{"formula": "orthorhombic silicon phosphide", "xc": "LAK", "hole mass (harmonic mean over directions) [m_e]": 0.876}
{"formula": "Ti3Pt3Ge2Si", "sg": "P3m1", "xc": "DFT (PBEsol)", "hole mass (harmonic mean over directions) [m_e]": 0.685}
{"formula": "Sr2HfSnO6", "sg": "I4/m, No. 87", "xc": "rSCAN", "remark": "doubtful", "hole mass (harmonic mean over directions) [m_e]": 1.964}
{"formula": "CaHfO2F2", "sg": "R3m, No. 160", "xc": "DFT (LDA)", "remark": "doubtful", "hole mass (harmonic mean over directions) [m_e]": 2.491}
{"formula": "Ga2BAl3N6", "sg": "P31m, No. 157", "xc": "DFT (PBEsol)", "hole mass (harmonic mean over directions) [m_e]": 0.588, "highest zone-centre vibration of the computed cell [cm⁻¹]": 821.0, "energy of mixing from GaAlN2 and BAlN2 in the P3m1 structure [meV/atom]": -42.56}
{"formula": "LaSi2NbO8", "sg": "I-4m2", "xc": "DFT (PBE)", "remark": "doubtful", "hole mass (harmonic mean over directions) [m_e]": 1.381}
{"formula": "Y2ScInN4", "sg": "C2/m", "xc": "DFT (r2SCAN)", "hole mass (harmonic mean over directions) [m_e]": 0.641}
{"formula": "HgMg4ZnS4Se2", "sg": "Cm", "xc": "r2SCAN+D4", "hole mass (harmonic mean over directions) [m_e]": 0.623}
{"formula": "La2LuScO6", "sg": "P3m1, No. 156", "xc": "DFT (r2SCAN)", "remark": "doubtful", "hole mass (harmonic mean over directions) [m_e]": 2.337}
{"formula": "Ga2ScInO6", "sg": "R3, No. 146", "xc": "DFT (PBE)", "remark": "doubtful", "hole mass (harmonic mean over directions) [m_e]": 2.056}
{"formula": "Janus SnSSe", "case": "two-dimensional (2D) nanosheet, 4 layers", "xc": "DFT (LDA)", "hole mass (harmonic mean over directions) [m_e]": 0.451}
{"formula": "Pb2NiWO6 (lead nickel tungstate)", "sg": "Fm-3m, No. 225", "xc": "DFT (PBEsol)", "remark": "doubtful", "hole mass (harmonic mean over directions) [m_e]": 0.718}